DFT results

- Mg-Zr-Pd-Zn compound MgZrPd2Zn2 (P-3m1): DFT (r2SCAN) mean Bader charge (Mg) 1.57 e, mean Bader charge (Zr) 1.55 e, mean Bader charge (Pd) -1.36 e, mean Bader charge (Zn) -0.21 e
- CeNI (P4/nmm): hybrid DFT (HSE06) theoretical least direct gap 2.22 eV, theoretical band gap with spin-orbit coupling 1.88 eV, theoretical least direct gap with spin-orbit coupling 1.88 eV
- cerium iron carbide (Ce2Fe17C3) (R-3m): DFT (r2SCAN) net moment 1.9 μB per atom
- Mn-Ga compound Mn4Ga11 (P-1): DFT (r2SCAN) largest spin moment within a sphere 3.23 μB
- lanthanum iron boride (LaFe4B) (P6/mmm): DFT (r2SCAN) states at the Fermi level 0.59 per eV per atom
- ordered Hf1.5Ti1.5In (Pmmm): DFT (r2SCAN) magnetisation 0.053 T, spin polarisation at Fermi level -2 %
- KIn2CrF6 (Pnnm): r2SCAN+U effective density of valence states at 300 K 8.6e+19 per cm³, distance to the next valence band of its spin 0.00 eV, distance to the valence top of the other spin 0.27 eV
- Y-Zr-Fe compound YZr2Fe9 (R-3m): DFT (r2SCAN) plasma frequency 2.93 eV, rms Fermi velocity 3.12 ×10⁵ m/s, resistivity times mean free path 19.6 ×10⁻¹⁶ Ω m², lowest plasma frequency 2.31 eV, highest plasma frequency 3.19 eV, resistivity times mean free path along best axis 16.5 ×10⁻¹⁶ Ω m²
- erbium palladium arsenide (ErPdAs) (Pnma): DFT (r2SCAN) electrons per atom (filled shells, Er 5d) 2.1, electrons per atom (filled shells, Pd 4d) 9.3, band centre from the Fermi level (filled shells, Pd 4d) -3.61 eV, electrons per atom (filled shells, As 4s) 1.5, band centre from the Fermi level (filled shells, As 4s) -12.08 eV, electrons per atom (filled shells, As 4p) 3.8
- IrZn6 (Cmmm): DFT (r2SCAN) mean interband ε2 from 800 to 2500 nm 29
- NiAuZn4 (C2/m): DFT (r2SCAN) volume 14 Å³ per atom
- Nb-Mn-Ru-Rh compound NbMnRuRh (F-43m): DFT (r2SCAN) energy of formation -0.4 eV per atom
- Ti12AlSn3 (Pmmm): DFT (r2SCAN) mean Bader basin volume (Ti) 14.7 Å³, mean Bader basin volume (Al) 23.6 Å³, mean Bader basin volume (Sn) 28.9 Å³
- Ba2Sb4SiS10 (P42/mbc): r2SCAN+rVV10 energy above hull 0.0 meV/atom, cohesive energy 4.00 eV/atom, density 4.24 g/cm³, formation energy with spin-orbit coupling -0.979 eV/atom
- Ti-Ta-Bi compound Ti4TaBi (P-1): DFT (r2SCAN) mean Bader charge (Ti) 0.60 e, mean Bader charge (Ta) -1.04 e, mean Bader charge (Bi) -1.37 e
- La-Co-Zn compound LaCo2Zn (Pmma): DFT (r2SCAN) electrons per atom (filled shells, La 5d) 2.7, band centre from the Fermi level (filled shells, La 5d) -2.19 eV, electrons per atom (filled shells, La 4f) 0.2, band centre from the Fermi level (filled shells, La 4f) -1.57 eV, electrons per atom (filled shells, Co 3d) 7.8, band centre from the Fermi level (filled shells, Co 3d) -2.72 eV
- Dy-Ni-Ga compound DyNiGa (Pnma): DFT (r2SCAN) plasma frequency 3.43 eV, rms Fermi velocity 3.73 ×10⁵ m/s, resistivity times mean free path 16.6 ×10⁻¹⁶ Ω m², lowest plasma frequency 2.77 eV, highest plasma frequency 3.94 eV, resistivity times mean free path along best axis 13.0 ×10⁻¹⁶ Ω m²
- Ba2Cu2Cm2Ti2O11 (P4/mmm): r2SCAN+U electrons per atom (filled shells, Ba 5p) 5.9, band centre from the valence band top (filled shells, Ba 5p) -11.77 eV, electrons per atom (filled shells, Cu 3d) 9.2, band centre from the valence band top (filled shells, Cu 3d) -4.27 eV, electrons per atom (filled shells, Cm 6d) 1.1, band centre from the valence band top (filled shells, Cm 6d) -3.88 eV
- Ti2Mn2Ir2GaSi (P-4m2): DFT (r2SCAN) quadrupole coupling size (Ga) 3.87 MHz, highest NQR line (Ga) 1.95 MHz, field gradient Vzz (Si) 0.17 ×10²¹ V/m², field gradient's asymmetry (Si) 0.42
- C12H12Br3N2Sb (P-1): r2SCAN+rVV10 energy above hull 186 meV/atom, cohesive energy 4.71 eV/atom, density 2.40 g/cm³, formation energy with spin-orbit coupling -0.125 eV/atom
- lanthanum yttrium silver arsenide (LaYAg2As4) (P4mm): DFT (r2SCAN) states at the Fermi level per eV per atom of its element (La 5d) 0.14, states at the Fermi level per eV per atom of its element (La 4f) 0.056, states at the Fermi level per eV per atom of its element (Y 4d) 0.13, states at the Fermi level per eV per atom of its element (Ag 4d) 0.051, states at the Fermi level per eV per atom of its element (As 4s) 0.021, states at the Fermi level per eV per atom of its element (As 4p) 0.30
- BaAu2F8 (I-4): hybrid DFT (HSE06) theoretical band gap 4.8 eV
- sodium strontium actinium chloride (NaSrAcCl6) (P42nm): r2SCAN+rVV10 nearest neighbours (Na–Cl) 2.80 Å, nearest neighbours (Sr–Cl) 2.86 Å, nearest neighbours (Ac–Cl) 2.88 Å
- MoFe2 (Fd-3m): DFT (r2SCAN) field gradient Vzz (Mo) 0.00 ×10²¹ V/m², field gradient Vzz (Fe) -4.19 ×10²¹ V/m², field gradient's asymmetry (Fe) 0.00
- yttrium platinum aluminum silicide (Y2Pt4Al3Si) (P-4m2): DFT (r2SCAN) reflectance (450 nm) 46 %, reflectance (550 nm) 51 %, reflectance (633 nm) 61 %, reflectance (650 nm) 63 %
- NiGeS3 (C2/m): r2SCAN+rVV10 shifted to the HSE06 gap refractive index at long wavelengths 2.58, electronic permittivity 6.68, refractive index at 589 nm 2.77, birefringence at long wavelengths 0.320, birefringence at 589 nm 0.358, onset of direct absorption at 1 per μm 2.80 eV
- Li2CaUCl8 (P-1): r2SCAN+U shifted to the HSE06 gap onset of direct absorption at 1 per μm 4.57 eV, theoretical onset above band gap 1.29 eV, onset of direct absorption at 10 per μm 4.96 eV, direct absorption at 589 nm 0.00 per μm, efficiency of an ideal solar cell 0.5 μm thick by direct absorption 0.2 %
- niobium chromium boride (Nb2CrB2) (P4/mbm): DFT (r2SCAN) field gradient Vzz (Nb) 2.11 ×10²¹ V/m², field gradient's asymmetry (Nb) 0.72, quadrupole coupling size (Nb) 16.4 MHz, highest NQR line (Nb) 2.61 MHz, field gradient Vzz (Cr) 1.09 ×10²¹ V/m², field gradient's asymmetry (Cr) 0.00
- gold indium bismuth antimonide (Au4InBiSb2) (I4/mmm): DFT (r2SCAN) states at the Fermi level per eV per atom of its element (Au 5d) 0.12, states at the Fermi level per eV per atom of its element (In 5s) 0.15, states at the Fermi level per eV per atom of its element (In 5p) 0.35, states at the Fermi level per eV per atom of its element (Bi 6s) 0.035, states at the Fermi level per eV per atom of its element (Bi 6p) 0.70, states at the Fermi level per eV per atom of its element (Sb 5s) 0.043
- strontium cobalt ruthenium oxide (Sr2CoRuO6) (C2/m): r2SCAN+U bulk modulus 164 GPa
- thallium silver neptunium bromide (TlAgNpBr6) (P-31c): r2SCAN+rVV10 energy of formation -1.2 eV per atom
- perovskite TlCrO3: r2SCAN+U mean Bader charge (Tl) 1.61 e, mean Bader charge (Cr) 1.89 e, mean Bader charge (O) -1.17 e